Calculated properties

At the r2SCAN+U, at the ground state's structure level, Sr$_2$Lu$_6$O$_{11}$ (P1, No. 1) shows an estimated depth of Eu²⁺'s 5d level below the conduction band of 0.64 eV.

At the r2SCAN+U, at the ground state's structure level, fluorite CaF$_2$ shows an estimated depth of Eu²⁺'s 5d level below the conduction band of 0.56 eV.